reaction Ni(Me-amd)2* → Ni(CH3NC(CH3)NCH2)(Me-amd)* + H* on Al/Ni-terminated NiAl(110) precovered with 21.9 Ni per nm², 1.64 nm² cell, Me-amd: N,N'-dimethylacetamidinate / rev-vdW-DF2 (remark: this method missed its lab check on clean surfaces' barriers; the program warned about an electronic state) / energy of the transition state relative to the gas-phase reactant -3.27 eV
*Ir(CH2CHCH2)3 → *Ir(CH2CHCH2)2(CH2CCH2) + *H on CH3C*-precovered Ir(111), 5.0 CH3C* nm⁻², 1.61 nm² surface supercell / r2SCAN+rVV10//rev-vdW-DF2 (remark: the same calculation in rev-vdW-DF2 missed its lab check on clean surfaces' barriers; the barrier may be too low, as DFT didn't follow the whole path; any barrier to entering the layer is left out) / energy of the transition state relative to the gas-phase reactant -0.64 eV
reaction Al(CH3)2Cl* → Al(CH3)2* + Cl* on Al-terminated θ-CuAl2(001) precovered with 3.8 (Cp) per nm², 1.83 nm² surface supercell / optB88-vdW//rev-vdW-DF2 (remark: the same calculation in rev-vdW-DF2 missed its lab check on clean surfaces' barriers; the barrier may be far too high, as the path may not begin at the reactant's lowest pose; the surface itself rearranges; the layer rearranges into a higher form than its reference, and a lower one may exist; the search may have missed a lower arrangement of the layer; any barrier to entering the layer is left out; only an estimate, as no saddle converged) / energy of the transition state relative to the gas-phase reactant 0.19 eV
elementary step (CH3)2NNH2* → N(CH3)2* + NH2* over Ru(0001) in the presence of 4.9 preadsorbed C2H5 species per nm², 1.02 nm² surface supercell / rev-vdW-DF2 (remark: this method missed its lab check on clean surfaces' barriers; the layer has a lower arrangement that the search missed; the barrier may be too high, as the path starts above the reactants' lowest state; the search may have missed a lower arrangement of the layer; any barrier to entering the layer is left out) / energy of the transition state relative to the gas-phase reactant -0.18 eV
elementary step Si2Cl6* → SiCl2SiCl3* + Cl* on the Si termination of NbSi2(10-12) at 5.2 nm⁻² Br precoverage, 1.53 nm² surface supercell / RPBE//rev-vdW-DF2 (remark: DFT didn't follow the whole path) / energy of the transition state relative to the gas-phase reactant 2.07 eV
the reaction Si2Cl6* → 2 SiCl3* on Ni/Si-terminated NiSi(111) precovered with 1.7 CH2CHCH2 per nm², 1.16 nm² cell / RPBE//rev-vdW-DF2 (remark: the layer rearranges into a higher form than its reference, and a lower one may exist; DFT didn't follow the whole path) / energy of the transition state relative to the gas-phase reactant 2.61 eV
CO* elimination from Rh(acac)(CO)2* to Rh(acac)(CO)* on Rh(211) precovered by 5.6 Al per nm², 1.78 nm² cell, acac: acetylacetonate / r2SCAN+rVV10//rev-vdW-DF2 (remark: the same calculation in rev-vdW-DF2 missed its lab check on clean surfaces' barriers; the slab's lower magnetic state isn't used) / energy of the transition state relative to the gas-phase reactant -5.97 eV
the reaction Mo(PhMe)2* → Mo(PhMe)* + PhMe* on Mo(110) precovered with 9.1 NH per nm², 1.75 nm² cell / r2SCAN+rVV10//rev-vdW-DF2 (remark: the same calculation in rev-vdW-DF2 missed its lab check on clean surfaces' barriers; the layer has a lower arrangement that the search missed; the path may rise further; any barrier to entering the layer is left out; only an estimate, as no saddle converged) / energy of the transition state relative to the gas-phase reactant -0.54 eV
elementary step SiH2Cl2* → SiHCl2* + H* on the Si termination of TaSi2(10-12) at 15.7 nm⁻² F precoverage, 1.53 nm² surface supercell / RPBE//rev-vdW-DF2 (remark: the layer has a lower arrangement that the search missed; the surface itself rearranges; counts from the reactant's rearranged layer; the search may have missed a lower arrangement of the layer; may include a further rebuilding of the surface) / energy of the transition state relative to the gas-phase reactant 2.58 eV
the reaction Al(CH3)2Cl* → Al(CH3)2* + Cl* on Al/Ir-terminated IrAl(110) precovered with 9.8 F per nm², 1.02 nm² cell / RPBE//rev-vdW-DF2 (remark: the layer has a lower arrangement that the search missed; the saddle has no imaginary mode on a rigid slab; the surface itself rearranges; the layer rearranges into a higher form than its reference, and a lower one may exist; the search may have missed a lower arrangement of the layer; may include a further rebuilding of the surface) / energy of the transition state relative to the gas-phase reactant -0.96 eV
the reaction SiHCl3* → SiCl3* + H* on Si-terminated NiSi2(111) precovered with 8.7 Cl per nm², 1.15 nm² cell / rev-vdW-DF2 (remark: this method missed its lab check on clean surfaces' barriers; the barrier may be too high, as the path starts above the reactants' lowest state; the surface itself rearranges; the layer rearranges into a higher form than its reference, and a lower one may exist) / energy of the transition state relative to the gas-phase reactant 2.31 eV
reaction RuCp2* → Ru(cyclo[CCHCHCHCH])(Cp)* + H* on Al-terminated RuAl(100) precovered with 14.9 Al per nm², 1.61 nm² surface supercell / RPBE//rev-vdW-DF2 (remark: the layer is metastable; DFT didn't follow the whole path) / energy of the transition state relative to the gas-phase reactant 1.70 eV
surface reaction SiI3N(C(CH3)(NCH(CH3)2))(CH(CH3)2)(ads) → SiI2N(C(CH3)(NCH(CH3)2))(CH(CH3)2)(ads) + I(ads) on CoSi2(110) with Co/Si termination / r2SCAN+rVV10//rev-vdW-DF2 (remark: the same calculation in rev-vdW-DF2 missed its lab check; further bonds break past the saddle) / energy of the transition state relative to the gas-phase reactant -0.60 eV
reaction TiCpCl3* → TiCl3* + (Cp)* on Al-terminated γ-TiAl(110) precovered with 6.6 H per nm², 1.37 nm² surface supercell / RPBE//rev-vdW-DF2 (remark: counts from the reactant's rearranged layer; the top may be too high, as its layer is in a higher form than the reactant's; DFT didn't follow the whole path) / energy of the transition state relative to the gas-phase reactant 0.65 eV
decomposition of surface-bound Al(CH3)2Cl to surface-bound Al(CH3)2 and Cl on Al-terminated Al3Ti(110) bearing an Cl precoverage of 10.0 per nm², 1.4 nm² surface supercell / r2SCAN+rVV10//rev-vdW-DF2 (remark: the same calculation in rev-vdW-DF2 missed its lab check on clean surfaces' barriers; the surface itself rearranges; counts from the reactant's rearranged layer; may include a further rebuilding of the surface) / energy of the transition state relative to the gas-phase reactant 2.64 eV
Si3H8* → SiH3SiH2SiH2* + H* step on a CoSi(100) slab with Co/Si termination and 3.2 Me-amd per nm² already adsorbed, 1.56 nm² cell, Me-amd: N,N'-dimethylacetamidinate / RPBE//rev-vdW-DF2 (remark: the layer has a lower arrangement that the search missed) / energy of the transition state relative to the gas-phase reactant 1.53 eV
the reaction SiCl4* → SiCl3* + Cl* on Ni-terminated δ-Ni2Si(100) (axes b < a < c) precovered with 2.9 PF3 per nm², 1.05 nm² cell / RPBE//rev-vdW-DF2 (remark: the layer rearranges into a higher form than its reference, and a lower one may exist; any barrier to entering the layer is left out; the saddle is mainly another motion than the bond's breaking) / energy of the transition state relative to the gas-phase reactant 1.39 eV
reaction Pt(CH3)2(CO)2* → Pt(CH2)(CH3)(CO)2* + H* on Si-terminated PtSi(011) (axes b < a < c) precovered with 2.5 H per nm², 1.58 nm² surface supercell / r2SCAN+rVV10//rev-vdW-DF2 (remark: the same calculation in rev-vdW-DF2 missed its lab check on clean surfaces' barriers) / energy of the transition state relative to the gas-phase reactant -0.28 eV / energy of the transition state less that on the clean surface, both relative to the gas 0.76 eV
dissociation SiH3N(CH3)2* → SiH2N(CH3)2* + H* on the mixed Ru/Si-terminated RuSi(110) surface (CsCl structure) precovered with 6.2 CO per nm², 0.97 nm² surface supercell / r2SCAN+rVV10//rev-vdW-DF2 (remark: the same calculation in rev-vdW-DF2 missed its lab check on clean surfaces' barriers; the surface itself rearranges) / energy of the transition state relative to the gas-phase reactant -1.07 eV / energy of the transition state less that on the clean surface, both relative to the gas 1.08 eV
reaction Mo(PF3)6* → Mo(PF3)5* + PF3* on Si-terminated tetragonal MoSi2(112) precovered with 1.8 PF3 per nm², 1.65 nm² surface supercell / RPBE//rev-vdW-DF2 (remark: counts from the reactant's rearranged layer) / energy of the transition state relative to the gas-phase reactant 2.00 eV / energy of the transition state less that on the clean surface, both relative to the gas 0.03 eV
the reaction HI* → H* + I* on Si-terminated Mo5Si3(110) / RPBE//rev-vdW-DF2 / energy of the transition state relative to the gas-phase reactant 0.23 eV
reaction Sc(Me-amd)Cp2* → Sc(CH3NC(CH3)NCH2)Cp2* + H* on Al/Sc-terminated Al3Sc(111) precovered with 10.3 Sc per nm², 2.03 nm² cell, Me-amd: N,N'-dimethylacetamidinate / r2SCAN+rVV10//rev-vdW-DF2 (remark: the same calculation in rev-vdW-DF2 missed its lab check on clean surfaces' barriers; further bonds break past the saddle) / energy of the transition state relative to the gas-phase reactant -4.15 eV
reaction AlH3(N(CH3)3)* → AlH2(N(CH3)3)* + H* on Al/Co-terminated CoAl(110) precovered with 6.6 Cl per nm², 0.91 nm² surface supercell / r2SCAN+rVV10//rev-vdW-DF2 (remark: the same calculation in rev-vdW-DF2 missed its lab check on clean surfaces' barriers; the energy of spin polarization is rev-vdW-DF2's; the layer rearranges into a higher form than its reference, and a lower one may exist; the slab's lower magnetic state isn't used) / energy of the transition state relative to the gas-phase reactant -2.92 eV / energy of the transition state less that on the clean surface, both relative to the gas 0.95 eV